When holes in the valence band of Rh2ZnSe4 [Fd-3m] is calculated with HSE06 + spin-orbit coupling, the thermoelectric power at 900 K and a carrier density of 1e+18 cm⁻³ is 303 μV/K, the thermoelectric power at 900 K and a carrier density of 1e+19 cm⁻³ is 576 μV/K, the thermoelectric power at 900 K and a carrier density of 1e+20 cm⁻³ is 384 μV/K and the thermoelectric power at 900 K and a carrier density of 1e+21 cm⁻³ is 180 μV/K.